First-principles data

With DFT-r2SCAN, we obtain for sulfur at the Σ5 (210)[001] symmetric tilt grain boundary in bcc molybdenum (one solute atom per 0.89 nm²) (remark: only its sign was checked against measurements) a Rice-Wang change in work of separation per solute atom, solute at its most stable site on either fracture surface (negative if embrittling) of -2.31 eV and a change in the Griffith work of interfacial separation due to the solute (most stable site on either fracture surface) of -0.42 J m⁻².